Calculated properties

crystal	space group	system	functional	remark	result	measured
Ba4Bi2Se	I4/mmm	-	DFT-PBEsol	doubtful: the gap is so narrow that the bands may be inverted	hole eff. mass (directional harmonic avg.) 0.355 m0	-
K2SnBr6	I4/m	-	LAK	doubtful	hole eff. mass (directional harmonic avg.) 1.565 m0	-
SrLa2SnO6	R3	+2% biaxial strain in the (0001) plane	DFT-PBEsol	-	hole eff. mass (directional harmonic avg.) 1.579 m0; elastic strain energy 8.636 meV/atom; mean in-plane stress (negative in compression) 4.548 GPa	-
CH3N3O2Se	P-1	-	r2SCAN+D3(BJ)	-	hole eff. mass (directional harmonic avg.) 3.771 m0	-
LaYAl2O6	Imm2	at 3 GPa	DFT-PBEsol	doubtful	hole eff. mass (directional harmonic avg.) 1.024 m0	-
Cu2NbVO6	R3	-3% uniaxial strain along [0001]	WC	doubtful	hole eff. mass (directional harmonic avg.) 2.678 m0	-
CdCN2	R-3m	-0.8% biaxial strain in the (0001) plane	vdW-DF-cx	doubtful	hole eff. mass (directional harmonic avg.) 0.835 m0	-
BeHg2Zn2Se5	R3m	-	DFT-r2SCAN	-	hole eff. mass (directional harmonic avg.) 0.190 m0; VRH shear modulus G 21.18 GPa; Hill-averaged Young's modulus 56.71 GPa; elastic stiffness constant C11 81.56 GPa; elastic stiffness constant C12 43.08 GPa	-
C4H4N8	P21/c	at 0.5 GPa	rVV10	doubtful	hole eff. mass (directional harmonic avg.) 3.572 m0	-
C6H6S6	P21/c	-	DFT (LDA)	-	hole eff. mass (directional harmonic avg.) 3.547 m0	-
ordered In0.25Ga0.75P	P3m1	-3% biaxial strain in the (10-10) plane	r2SCAN+rVV10	-	hole eff. mass (directional harmonic avg.) 0.330 m0; elastic strain energy 23.14 meV/atom; mean in-plane stress (negative in compression) -5.857 GPa	-
Pb2ZrTiO6	Pmm2	+1.5% biaxial strain in the (001) plane	r2SCAN+rVV10	doubtful	hole eff. mass (directional harmonic avg.) 0.561 m0	-
K2SCl4Br2	I4/mmm	-	HLE16	-	hole eff. mass (directional harmonic avg.) 2.132 m0	-
Ti3SnO8	P2	-0.75% uniaxial strain along [100]	GFN1-xTB (tight binding)	-	hole eff. mass (directional harmonic avg.) 1.155 m0; elastic strain energy 0.301 meV/atom; uniaxial stress (+ tensile, − compressive) -1.461 GPa	-
wurtzite-stannite Cu2CdGeS4	Pmn21	-1.6% uniaxial strain along [001]	DFT-r2SCAN	-	hole eff. mass (directional harmonic avg.) 0.487 m0; elastic strain energy 1.983 meV/atom; uniaxial stress (+ tensile, − compressive) -1.891 GPa	-
C5H11NO2	P21/c	at 6 GPa	MGGAC	doubtful	hole eff. mass (directional harmonic avg.) 3.201 m0	-
Mg2Sc2S3Te2	P-3m1	-	r2SCAN+D3(BJ)	-	hole eff. mass (directional harmonic avg.) 3.477 m0	-
C5H12Cl2N4OZn	P-1	-	optB88-vdW+U	doubtful	hole eff. mass (directional harmonic avg.) 4.620 m0	-
ScInPbCl6	P312	on the lattice of ScInPbBr6	WC	-	hole eff. mass (directional harmonic avg.) 1.647 m0	-
MgGa2SnN4	Pmm2	-	TM	doubtful: the cell isn't fully relaxed	hole eff. mass (directional harmonic avg.) 0.238 m0	-
BaAg2SiS3Se	Cmc21	-	DFT-PBEsol	-	hole eff. mass (directional harmonic avg.) 0.447 m0; maximum phonon frequency at Γ (simulation cell) 515.0 cm^-1; ΔE vs. Cm order -0.522 meV/atom	-
BeCd3S4	I-42m	+2% uniaxial strain along [110], other dimensions held	TASK	-	hole eff. mass (directional harmonic avg.) 0.528 m0	-
cinnabar-type HgSe	P3221	+2.4% shear strain between [11-20] and [1-100]	optB88-vdW	-	hole eff. mass (directional harmonic avg.) 1.622 m0	unstrained HgSe (zinc blende, F-43m): hole mass 0.78 m_e
Sn2PtS4Se2	C2/m	-	SG4	-	hole eff. mass (directional harmonic avg.) 0.455 m0	-